Simulation summary

compound  symmetry  system  experiment  theory  remark  result
rhombohedral Cs6OCl4  R-3c, #167  at the lattice parameters of Cs6OBr4  -  LDA  doubtful  harmonic average of the effective mass of holes over crystal directions 5.744 m₀
TiPt2S2Se4  -  sheet, +2% uniaxial strain along a shortest lattice vector, other dimensions held  -  r²SCAN  -  harmonic average of the effective mass of holes over crystal directions 0.399 m₀; elastic strain energy 3.576 meV/atom; uniaxial stress as force per unit width (positive for tension) 1.628 N/m
monoclinic ordered Na0.5Li0.5MnO2  P2, #3  -1% axial strain in the [001] direction  -  PBEsol  -  harmonic average of the effective mass of holes over crystal directions 0.907 m₀; largest on-site spin moment 2.987 Bohr magnetons; elastic strain energy 0.584 meV/atom; σ (uniaxial, tension positive) -1.850 GPa
PbHfO3  I4/m  +3% biaxial strain in the (001) plane, other dimensions held  -  PBEsol  -  harmonic average of the effective mass of holes over crystal directions 1.146 m₀; elastic strain energy 4.698 meV/atom; average in-plane normal stress (+ tensile, − compressive) 1.768 GPa
tetragonal Li2ZnSnS4  I-42m, #121  -  -  optB88-vdW  doubtful  harmonic average of the effective mass of holes over crystal directions 0.613 m₀
orthorhombic ordered Ba0.5Sr0.5TiO3  Amm2, #38  -  -  r²SCAN  doubtful  harmonic average of the effective mass of holes over crystal directions 1.223 m₀
orthorhombic SnF2Br2  Cmmm, #65  ε_biax = +1.2% in the (010) plane  -  rVV10  doubtful  harmonic average of the effective mass of holes over crystal directions 4.058 m₀
rock salt strontium monosulfide  Fm-3m, #225  +2% axial strain in the [001] direction  -  WC  -  harmonic average of the effective mass of holes over crystal directions 0.498 m₀; elastic strain energy 3.898 meV/atom; σ (uniaxial, tension positive) 2.231 GPa
orthorhombic ordered CsTa0.5Nb0.5O3  Pmm2, #25  ε_biax = -3.6% in the (001) plane  -  r²SCAN  doubtful  harmonic average of the effective mass of holes over crystal directions 1.500 m₀; elastic strain energy 29.81 meV/atom
tetragonal PbSnZr2O6  P4/mmm, #123  -  -  PBE  doubtful  harmonic average of the effective mass of holes over crystal directions 0.459 m₀
rhombohedral octalithium plumbate  R-3, #148  -  -  PBEsol  doubtful  harmonic average of the effective mass of holes over crystal directions 1.523 m₀
SnSiO4  P21/c  -1.2% biaxial strain in the (001) plane  -  PBEsol  -  harmonic average of the effective mass of holes over crystal directions 1.390 m₀; elastic strain energy 4.015 meV/atom; average in-plane normal stress (+ tensile, − compressive) -5.137 GPa
tetragonal MgZn2Te3  P-4m2, #115  sheared by +4.5% between the [100] and [001] axes  -  PBEsol  -  harmonic average of the effective mass of holes over crystal directions 0.276 m₀; elastic strain energy 4.227 meV/atom; shear stress 1.014 GPa
tetragonal ordered AlP0.75As0.25  I-42m, #121  -  -  PBEsol  -  harmonic average of the effective mass of holes over crystal directions 0.318 m₀; G_Hill 44.08 GPa; E_VRH 112.4 GPa; elastic stiffness constant C11 122.8 GPa; elastic stiffness constant C12 63.29 GPa
Mg3ScGaO6  R3m  +0.75% shear strain between [1-100] and [0001]  -  PBE  -  harmonic average of the effective mass of holes over crystal directions 1.248 m₀
MoS2  -  sheet  -  GFN1-xTB (tight binding)  -  harmonic average of the effective mass of holes over crystal directions 1.138 m₀; mean 2D Young's modulus 78.84 N/m
rhombohedral ordered ZnS0.6Se0.4  R3m, #160  under 2 GPa  -  r²SCAN+D3(BJ)-ATM  -  harmonic average of the effective mass of holes over crystal directions 0.391 m₀
orthorhombic bismuth(III) fluoride  -  -  -  PBEsol  doubtful  harmonic average of the effective mass of holes over crystal directions 2.721 m₀
Bi4Te3Se3  -  sheet, +2.25% biaxial strain in its plane  -  RPBE  -  harmonic average of the effective mass of holes over crystal directions 1.359 m₀
rutile titanium(IV) oxide  P42/mnm, #136  -  TiO2 (anatase, I41/amd): hole mass 0.8 m_e  LDA  -  harmonic average of the effective mass of holes over crystal directions 2.723 m₀
GeSiO4  Fmmm  at 4 GPa  -  r²SCAN  doubtful  harmonic average of the effective mass of holes over crystal directions 1.718 m₀
CuAu-I Ga0.5Al0.5As  -  +3% axial strain in the [100] direction  -  r²SCAN+D4  -  harmonic average of the effective mass of holes over crystal directions 0.199 m₀; elastic strain energy 7.288 meV/atom; σ (uniaxial, tension positive) 3.398 GPa
orthorhombic CdZnGeO4  Imma, #74  ε_biax = +1.5% in the (010) plane  -  mBJ  doubtful  harmonic average of the effective mass of holes over crystal directions 3.323 m₀
monoclinic CaZn2O3  C2, #5  -  -  PBEsol  doubtful  harmonic average of the effective mass of holes over crystal directions 2.115 m₀